First-principles data

formula; space group; case; method; remark; result
amorphous SiO₂ with 4.1 OH/nm²; -; "reaction Mo(CO)6 → Mo(CO)5* + CO at a full inhibitor layer of 2,2,6,6-tetramethyl-3,5-heptanedione (enol) (bound by Hthd + OH* → C11H19O2* + H2O; 1.4 per nm²), 1.45 nm² cell, gas at 10 Pa"; transition-state theory on optB88-vdW//r²SCAN+rVV10; "not checked against measurements; one patch of a glass that a learned potential made; the reference layer relaxed to a lower form; the separated products may be too high; the slab has a lower form; with estimated vibrations"; "k_B T² d ln k_des/dT for the gaseous product at 250 °C 0.18 eV; log10 k_des (k_des in s⁻¹) for the gaseous product at 250 °C 11.8"
ferroelectric orthorhombic O₂Zr; -; Mn incorporated on the Zr sublattice; HSE06 hybrid DFT; this charge state isn't settled; "minimum Mn–O interatomic distance in charge state -1 1.92 Å; displacement of Mn from the lattice site in charge state -1 0.25 Å; minimum Mn–O interatomic distance in charge state -2 2.09 Å; displacement of Mn from the lattice site in charge state -2 0.11 Å"
O + W system (two neutral atoms in free space); -; lowest electronic state found, relative to the separate atoms; scalar-relativistic CCSD(T); "not checked against measurements; lacks spin-orbit coupling, which matters here"; "E_int at R = 1.4 Å -3.940 eV; E_int at R = 1.5 Å -6.276 eV"
clean silicon (001) 2×1 surface with one phosphorus atom just beneath the site; -; reaction SiH3CH3(g) → SiH2CH3* + H* (dissociative adsorption) at the two atoms of one dimer (bare Si and bare Si), 2.36 nm² cell; r²SCAN+rVV10; -; "R(Si-Si) in the transition-state geometry, new bond 2.88 Å; d(H–Si) at the TS (bond formed) 1.59 Å; R(Si-H) in the transition-state geometry, bond broken 1.76 Å; lower bound on ν_imag at the transition state 157 cm^-1"
w-InN; -; H incorporated on the N sublattice, charge +2, no free-carrier scattering, 1e20 defects/cm³, averaged over directions; PBEsol (partly with r²SCAN force constants) + T-matrix and Boltzmann transport; "the same calculation in r2SCAN missed its lab check on dopants that give free carriers; the defect's scattering is probably a little low; the host's gap nearly or wholly closes in this functional; rough, as an atom is too loosely held to be harmonic"; "suppression of the phonon thermal conductivity at 300 K 65 %; thermal resistivity increment ΔW (300 K) 17 m K/kW"
AlCl3 adsorbed on InP(100)-(2×2), ending in P dimers with one H each; -; coverage 0.72 per nm², intact; rev-vdW-DF2//r²SCAN+rVV10; "not checked against measurements; counts from the monomer, though the vapour can be largely dimers"; E_ads (negative for stable adsorption) -1.64 eV
Si; Fd-3m; recoiling Si atom, bonded to 4 Si, 144-atom cell at 0 K, kicked along [0.78 0.26 1], 25° from pointing at a bonded neighbour, on a line that passes 0.9 Å from the Si atom 3.7 Å ahead; r²SCAN molecular dynamics; "not checked against measurements; may be too low, as the damage wasn't relaxed"; "displacement threshold energy E_d for creating a stable defect of any kind 19.7 eV; threshold displacement energy for Frenkel pair formation (not necessarily involving the struck atom) 19.7 eV"
amorphous 4:2:3 indium-gallium-zinc oxide; -; "O atom (bonded to 2 Ga and 2 Zn; to 1 In, 2 Ga and 1 Zn without the defect; 3.34 Å from the defect) at an O vacancy holding one H (charge -1; as H on metal; the missing O was bonded to 1 In, 1 Ga and 1 Zn; nearest metals Zn at 1.8 Å, In at 1.8 Å, In at 2.8 Å, In at 2.9 Å and Ga at 3.1 Å)"; r2SCAN meta-GGA; "not checked against measurements; a learned potential made the glass; metals trap two of the electrons, and in HSE06 such forms are almost never as stable as charge +1; without the cell's charged background, about 0.2 eV higher per unit of positive charge; with the core hole its sign may differ"; "initial-state O 1s core-level binding energy shift relative to the O average in the defect-free film -0.47 eV; initial-state O 1s core-level shift (CLS) from the same atom's binding energy in the pristine structure -0.55 eV"
GaInO₄Zn; #10; N incorporated on the O sublattice adjacent to an O vacancy, Ga and Zn ordered in rows, charge -1, on the O site with 2 Ga at 1.88 to 2.15 Å and 2 Zn at 1.97 Å and the O site with 2 Ga at 1.90 Å and 2 Zn at 1.99 to 2.34 Å, atom: Ga with 1 N at 1.86 Å and 3 O at 1.86 to 1.89 Å, 1.9 Å from the defect; HSE06 ΔSCF on r²SCAN geometries; such values missed their lab check, which had only other elements; change in gallium 2p binding energy from its perfect-crystal value -0.85 eV
Ta(NH)I₂(ads) → Ta(NH)I(ads) + I(ads) on ε-TaN(101̄1) (N termination); -; -; harmonic transition-state theory on rev-vdW-DF2; this method missed its lab check on barriers; "log10 of the forward rate constant in s⁻¹ at 200 °C 9.9; log10 of the forward rate constant in s⁻¹ at 300 °C 10.3; log10 of the forward rate constant in s⁻¹ at 400 °C 10.6; 300 °C reverse rate constant per site at unit coverages, log10(k/s⁻¹) 9.6"
Al-doped rutile TiO₂ with 2 Al replacing Ti and 1 O vacancy per 16 formula units; -; lowest arrangement found, (110) film strained 50% of the way to the lattice of MoO2, space group Cm, the ideal rutile cell's axes a ≤ b; PBEsol on r²SCAN+rVV10 geometries; "not checked against measurements; the rutile cell can't hold a distortion that may lower it; for one orientation of the dopants"; "avg. O Born effective charge (BEC, aa component) -2.64 e; mean Born charge of oxygen in the b direction -2.64 e; ⟨Z*_cc⟩ of O -3.43 e"
tausonite (O₃SrTi); -; Cu incorporated on the Sr sublattice; HSE06 hybrid DFT; "less sure for a partly filled d or f shell; the host's gap is unsure; this method missed its lab check"; "(+/0) thermodynamic transition level above the valence band edge 1.02 eV; (+/0) thermodynamic transition level below the conduction band edge 2.31 eV; (0/-) thermodynamic transition level above the valence band edge 2.54 eV; (0/-) thermodynamic transition level below the conduction band edge 0.79 eV"